Relaxed structures from a DFT study of the reaction SiH3Cl(g) → SiH2Cl* + H* (dissociative adsorption) at neighbouring atoms of two dimers in one row (bare Si and bare Si) on otherwise H-covered Si(001)-2×1

They can include metastable forms and reference structures, such as a clean host or a free molecule. Learned potentials proposed many of the starting structures, and made any amorphous part.

A slab (ClH49Si113), relaxed in r2SCAN+rVV10 with the first 64 atoms held:
163
Lattice="15.3748 0 0 0 15.3748 0 0 0 25" pbc="T T F"
H 1.922 0.789 6
H 5.766 0.789 6
H 9.609 0.789 6
H 13.453 0.789 6
H 1.922 3.055 6
H 5.766 3.055 6
H 9.609 3.055 6
H 13.453 3.055 6
H 1.922 4.633 6
H 5.766 4.633 6
H 9.609 4.633 6
H 13.453 4.633 6
H 1.922 6.899 6
H 5.766 6.899 6
H 9.609 6.899 6
H 13.453 6.899 6
H 1.922 8.476 6
H 5.766 8.476 6
H 9.609 8.476 6
H 13.453 8.476 6
H 1.922 10.742 6
H 5.766 10.742 6
H 9.609 10.742 6
H 13.453 10.742 6
H 1.922 12.32 6
H 5.766 12.32 6
H 9.609 12.32 6
H 13.453 12.32 6
H 1.922 14.586 6
H 5.766 14.586 6
H 9.609 14.586 6
H 13.453 14.586 6
Si 1.922 1.922 6.968
Si 5.766 1.922 6.968
Si 9.609 1.922 6.968
Si 13.453 1.922 6.968
Si 1.922 5.766 6.968
Si 5.766 5.766 6.968
Si 9.609 5.766 6.968
Si 13.453 5.766 6.968
Si 1.922 9.609 6.968
Si 5.766 9.609 6.968
Si 9.609 9.609 6.968
Si 13.453 9.609 6.968
Si 1.922 13.453 6.968
Si 5.766 13.453 6.968
Si 9.609 13.453 6.968
Si 13.453 13.453 6.968
Si 0 1.922 8.327
Si 3.844 1.922 8.327
Si 7.687 1.922 8.327
Si 11.531 1.922 8.327
Si 0 5.766 8.327
Si 3.844 5.766 8.327
Si 7.687 5.766 8.327
Si 11.531 5.766 8.327
Si 0 9.609 8.327
Si 3.844 9.609 8.327
Si 7.687 9.609 8.327
Si 11.531 9.609 8.327
Si 0 13.453 8.327
Si 3.844 13.453 8.327
Si 7.687 13.453 8.327
Si 11.531 13.453 8.327
Si 3.876 0 9.684
Si 7.654 0 9.683
Si 11.564 0 9.683
Si 15.342 0 9.684
Si 3.876 3.843 9.684
Si 7.655 3.844 9.684
Si 11.565 3.843 9.683
Si 15.342 3.844 9.685
Si 3.877 7.688 9.684
Si 7.655 7.688 9.684
Si 11.566 7.687 9.683
Si 15.342 7.687 9.684
Si 3.876 11.531 9.684
Si 7.655 11.531 9.685
Si 11.563 11.531 9.685
Si 15.341 11.531 9.685
Si 1.922 0 10.958
Si 9.609 0.001 10.955
Si 1.922 3.844 10.958
Si 9.611 3.843 10.957
Si 1.923 7.688 10.959
Si 9.611 7.685 10.955
Si 1.921 11.531 10.959
Si 9.608 11.529 10.961
Si 5.765 0 11.126
Si 13.453 0.002 11.124
Si 5.765 3.844 11.124
Si 13.453 3.845 11.127
Si 5.766 7.688 11.127
Si 13.453 7.686 11.126
Si 5.765 11.531 11.126
Si 13.452 11.53 11.127
Si 1.922 1.922 12.274
Si 9.61 1.922 12.272
Si 1.922 5.766 12.275
Si 9.612 5.764 12.272
Si 1.922 9.609 12.275
Si 9.612 9.604 12.274
Si 1.92 13.453 12.274
Si 9.608 13.455 12.272
Si 5.764 1.922 12.527
Si 13.452 1.922 12.528
Si 5.765 5.765 12.526
Si 13.452 5.766 12.53
Si 5.765 9.61 12.53
Si 13.451 9.607 12.529
Si 5.762 13.453 12.527
Si 13.452 13.455 12.524
Si 0.109 1.922 13.768
Si 3.734 1.922 13.768
Si 7.797 1.924 13.765
Si 11.421 1.923 13.767
Si 0.109 5.766 13.768
Si 3.735 5.766 13.768
Si 7.798 5.765 13.76
Si 11.42 5.768 13.77
Si 0.108 9.608 13.767
Si 3.734 9.61 13.771
Si 7.8 9.601 13.765
Si 11.421 9.602 13.771
Si 0.107 13.454 13.767
Si 3.732 13.453 13.769
Si 7.794 13.459 13.765
Si 11.421 13.458 13.763
Si 0.716 0 14.988
Si 3.125 0.001 14.988
Si 8.404 0.005 14.988
Si 10.813 0.002 14.988
Si 0.718 3.844 14.988
Si 3.126 3.844 14.988
Si 8.404 3.845 14.984
Si 10.812 3.845 14.987
Si 0.718 7.687 14.989
Si 3.127 7.687 14.989
Si 8.399 7.679 14.993
Si 10.808 7.685 14.998
Si 0.712 11.532 14.985
Si 3.119 11.532 14.988
Si 8.414 11.531 14.974
Si 10.822 11.534 14.98
H 0.181 -0.001 16.381
H 3.661 0 16.382
H 7.866 0.011 16.381
H 11.35 0 16.381
H 0.182 3.843 16.381
H 3.662 3.844 16.381
H 7.866 3.846 16.377
H 11.346 3.843 16.381
H 0.182 7.688 16.382
H 3.663 7.688 16.383
H 7.842 7.658 16.375
H 11.348 7.683 16.389
H 0.177 11.532 16.379
H 3.643 11.534 16.385
H 11.346 11.543 16.377
Si 7.657 11.477 17.18
H 6.235 11.058 17.274
H 7.819 12.784 17.863
Cl 8.785 10.091 18.222

A slab (ClH49Si113), relaxed in r2SCAN+rVV10 with the first 64 atoms held:
163
Lattice="15.3748 0 0 0 15.3748 0 0 0 25" pbc="T T F"
H 1.922 0.789 6
H 5.766 0.789 6
H 9.609 0.789 6
H 13.453 0.789 6
H 1.922 3.055 6
H 5.766 3.055 6
H 9.609 3.055 6
H 13.453 3.055 6
H 1.922 4.633 6
H 5.766 4.633 6
H 9.609 4.633 6
H 13.453 4.633 6
H 1.922 6.899 6
H 5.766 6.899 6
H 9.609 6.899 6
H 13.453 6.899 6
H 1.922 8.476 6
H 5.766 8.476 6
H 9.609 8.476 6
H 13.453 8.476 6
H 1.922 10.742 6
H 5.766 10.742 6
H 9.609 10.742 6
H 13.453 10.742 6
H 1.922 12.32 6
H 5.766 12.32 6
H 9.609 12.32 6
H 13.453 12.32 6
H 1.922 14.586 6
H 5.766 14.586 6
H 9.609 14.586 6
H 13.453 14.586 6
Si 1.922 1.922 6.968
Si 5.766 1.922 6.968
Si 9.609 1.922 6.968
Si 13.453 1.922 6.968
Si 1.922 5.766 6.968
Si 5.766 5.766 6.968
Si 9.609 5.766 6.968
Si 13.453 5.766 6.968
Si 1.922 9.609 6.968
Si 5.766 9.609 6.968
Si 9.609 9.609 6.968
Si 13.453 9.609 6.968
Si 1.922 13.453 6.968
Si 5.766 13.453 6.968
Si 9.609 13.453 6.968
Si 13.453 13.453 6.968
Si 0 1.922 8.327
Si 3.844 1.922 8.327
Si 7.687 1.922 8.327
Si 11.531 1.922 8.327
Si 0 5.766 8.327
Si 3.844 5.766 8.327
Si 7.687 5.766 8.327
Si 11.531 5.766 8.327
Si 0 9.609 8.327
Si 3.844 9.609 8.327
Si 7.687 9.609 8.327
Si 11.531 9.609 8.327
Si 0 13.453 8.327
Si 3.844 13.453 8.327
Si 7.687 13.453 8.327
Si 11.531 13.453 8.327
Si 3.871 0.001 9.68
Si 7.65 -0.001 9.682
Si 11.564 -0.001 9.682
Si 15.342 0.001 9.682
Si 3.883 3.845 9.69
Si 7.656 3.843 9.688
Si 11.561 3.843 9.686
Si 15.34 3.844 9.686
Si 3.874 7.685 9.682
Si 7.651 7.688 9.686
Si 11.559 7.688 9.686
Si 15.34 7.686 9.684
Si 3.878 11.53 9.684
Si 7.658 11.531 9.683
Si 11.572 11.533 9.678
Si 15.344 11.531 9.683
Si 9.619 11.524 10.948
Si 1.92 0.002 10.959
Si 9.605 0.013 10.954
Si 1.923 3.846 10.958
Si 9.608 3.856 10.964
Si 1.921 7.683 10.957
Si 9.604 7.678 10.964
Si 1.924 11.528 10.959
Si 5.758 0.009 11.12
Si 13.453 0.007 11.122
Si 5.772 3.855 11.139
Si 13.45 3.85 11.128
Si 5.757 7.674 11.125
Si 13.451 7.678 11.123
Si 5.769 11.519 11.125
Si 13.455 11.524 11.124
Si 1.921 1.925 12.275
Si 9.606 1.929 12.276
Si 1.923 5.766 12.279
Si 9.587 5.769 12.295
Si 1.922 9.605 12.273
Si 9.623 9.613 12.276
Si 9.626 13.45 12.255
Si 1.92 13.453 12.272
Si 5.766 1.924 12.53
Si 13.45 1.926 12.528
Si 13.434 5.767 12.54
Si 5.766 9.595 12.522
Si 13.451 9.598 12.522
Si 5.739 13.452 12.505
Si 13.462 13.456 12.512
Si 5.797 5.772 12.556
Si 7.771 13.495 13.731
Si 0.107 1.926 13.767
Si 3.733 1.926 13.768
Si 7.795 1.939 13.773
Si 11.419 1.936 13.77
Si 0.102 5.766 13.765
Si 3.743 5.768 13.765
Si 11.4 5.789 13.781
Si 7.817 5.862 13.826
Si 7.791 9.42 13.761
Si 11.432 9.548 13.773
Si 0.105 9.599 13.761
Si 3.735 9.599 13.77
Si 0.106 13.457 13.764
Si 3.726 13.454 13.775
Si 11.437 13.465 13.756
Si 8.498 11.459 14.617
Si 10.871 11.51 14.938
Si 0.714 0.003 14.986
Si 3.122 0.006 14.989
Si 8.42 0.009 14.989
Si 10.825 0.005 14.984
Si 0.717 3.848 14.987
Si 3.126 3.85 14.988
Si 8.388 3.878 14.985
Si 10.799 3.857 14.988
Si 0.715 7.683 14.99
Si 3.124 7.681 14.993
Si 10.709 7.679 15.023
Si 0.696 11.526 14.973
Si 3.099 11.524 14.975
Si 8.282 7.688 15.309
H 5.934 10.201 16.211
H 0.181 3.843 16.381
H 3.659 3.843 16.382
H 7.872 3.832 16.386
H 11.339 3.84 16.38
H 0.176 7.691 16.381
H 3.661 7.692 16.387
H 11.396 7.694 16.351
H 8.07 11.369 16.399
H 0.173 11.529 16.372
H 3.594 11.53 16.388
H 11.203 11.537 16.393
H 7.872 15.337 16.378
H 0.178 15.371 16.38
H 3.658 15.373 16.384
H 11.353 15.362 16.381
H 6.046 12.653 16.604
Si 6.598 11.318 16.901
Cl 6.693 11.014 18.908

A slab (ClH49Si113), relaxed in r2SCAN+rVV10 with the first 64 atoms held:
163
Lattice="15.3748 0 0 0 15.3748 0 0 0 25" pbc="T T F"
H 1.922 0.789 6
H 5.766 0.789 6
H 9.609 0.789 6
H 13.453 0.789 6
H 1.922 3.055 6
H 5.766 3.055 6
H 9.609 3.055 6
H 13.453 3.055 6
H 1.922 4.633 6
H 5.766 4.633 6
H 9.609 4.633 6
H 13.453 4.633 6
H 1.922 6.899 6
H 5.766 6.899 6
H 9.609 6.899 6
H 13.453 6.899 6
H 1.922 8.476 6
H 5.766 8.476 6
H 9.609 8.476 6
H 13.453 8.476 6
H 1.922 10.742 6
H 5.766 10.742 6
H 9.609 10.742 6
H 13.453 10.742 6
H 1.922 12.32 6
H 5.766 12.32 6
H 9.609 12.32 6
H 13.453 12.32 6
H 1.922 14.586 6
H 5.766 14.586 6
H 9.609 14.586 6
H 13.453 14.586 6
Si 1.922 1.922 6.968
Si 5.766 1.922 6.968
Si 9.609 1.922 6.968
Si 13.453 1.922 6.968
Si 1.922 5.766 6.968
Si 5.766 5.766 6.968
Si 9.609 5.766 6.968
Si 13.453 5.766 6.968
Si 1.922 9.609 6.968
Si 5.766 9.609 6.968
Si 9.609 9.609 6.968
Si 13.453 9.609 6.968
Si 1.922 13.453 6.968
Si 5.766 13.453 6.968
Si 9.609 13.453 6.968
Si 13.453 13.453 6.968
Si 0 1.922 8.327
Si 3.844 1.922 8.327
Si 7.687 1.922 8.327
Si 11.531 1.922 8.327
Si 0 5.766 8.327
Si 3.844 5.766 8.327
Si 7.687 5.766 8.327
Si 11.531 5.766 8.327
Si 0 9.609 8.327
Si 3.844 9.609 8.327
Si 7.687 9.609 8.327
Si 11.531 9.609 8.327
Si 0 13.453 8.327
Si 3.844 13.453 8.327
Si 7.687 13.453 8.327
Si 11.531 13.453 8.327
Si 3.876 0 9.683
Si 7.655 0 9.684
Si 11.567 0.001 9.681
Si 15.343 0 9.683
Si 3.876 3.843 9.683
Si 7.655 3.844 9.684
Si 11.566 3.843 9.682
Si 15.342 3.843 9.684
Si 3.875 7.687 9.683
Si 7.656 7.688 9.686
Si 11.562 7.687 9.685
Si 15.342 7.687 9.683
Si 3.875 11.531 9.683
Si 7.656 11.53 9.687
Si 11.56 11.53 9.687
Si 15.341 11.531 9.684
Si 1.922 0 10.959
Si 9.613 0.003 10.952
Si 1.922 3.843 10.959
Si 9.611 3.842 10.955
Si 1.921 7.687 10.958
Si 9.609 7.69 10.965
Si 1.921 11.531 10.959
Si 9.607 11.529 10.968
Si 5.764 0.002 11.124
Si 13.455 0.002 11.123
Si 5.765 3.842 11.124
Si 13.454 3.843 11.125
Si 5.763 7.687 11.124
Si 13.453 7.686 11.124
Si 5.763 11.533 11.124
Si 13.452 11.531 11.126
Si 1.922 1.921 12.275
Si 9.61 1.921 12.271
Si 1.921 5.765 12.274
Si 9.613 5.766 12.272
Si 1.921 9.609 12.274
Si 9.62 9.607 12.296
Si 1.923 13.453 12.276
Si 9.612 13.456 12.271
Si 5.765 1.922 12.528
Si 13.453 1.922 12.527
Si 5.76 5.765 12.523
Si 13.453 5.764 12.527
Si 5.751 9.61 12.524
Si 13.457 9.607 12.526
Si 5.757 13.454 12.524
Si 13.454 13.457 12.523
Si 0.109 1.921 13.768
Si 3.734 1.921 13.769
Si 7.798 1.921 13.765
Si 11.421 1.922 13.766
Si 0.109 5.765 13.768
Si 3.732 5.765 13.769
Si 7.789 5.758 13.758
Si 11.423 5.764 13.767
Si 0.109 9.608 13.766
Si 3.728 9.611 13.774
Si 7.771 9.608 13.77
Si 11.439 9.607 13.779
Si 0.107 13.455 13.766
Si 3.732 13.452 13.774
Si 7.788 13.469 13.755
Si 11.426 13.458 13.763
Si 8.413 7.685 14.934
Si 8.431 11.539 14.902
Si 0.717 0 14.988
Si 3.126 0 14.992
Si 8.404 0.002 14.99
Si 10.812 0.001 14.988
Si 0.717 3.843 14.987
Si 3.125 3.843 14.988
Si 8.404 3.842 14.985
Si 10.812 3.843 14.986
Si 0.716 7.686 14.988
Si 3.125 7.686 14.99
Si 10.815 7.685 14.989
Si 0.71 11.532 14.984
Si 3.116 11.532 14.993
Si 10.824 11.535 14.98
H 5.877 9.772 16.218
H 0.179 -0.001 16.381
H 3.661 0.001 16.385
H 7.865 0 16.382
H 11.35 0.001 16.381
H 0.181 3.843 16.381
H 3.661 3.844 16.382
H 7.866 3.844 16.377
H 11.346 3.843 16.38
H 0.18 7.687 16.381
H 3.659 7.686 16.385
H 11.339 7.674 16.386
H 0.172 11.531 16.377
H 3.635 11.531 16.391
H 11.333 11.545 16.383
H 8.026 9.751 17.366
Si 6.578 10.041 17.495
Cl 6.319 12.023 17.991
H 5.983 9.231 18.581
